Computed values

An O atom (bonded to 1 Ga and 2 Zn; to 1 Ga and 3 Zn without the defect; 3.72 Å from the defect) at interstitial H (charge +1; as a hydroxyl; nearest metals Zn at 2.3 Å, Zn at 2.3 Å, Zn at 2.4 Å, Zn at 2.6 Å and Zn at 2.9 Å) in a-Ga-Zn-O (cation ratio Ga:Zn = 1:5) was studied in HSE06 on r²SCAN geometries (remark: such values missed their lab check; a learned potential made the glass), where its quadrupole coupling C_Q of ¹⁷O equals 4.45 MHz.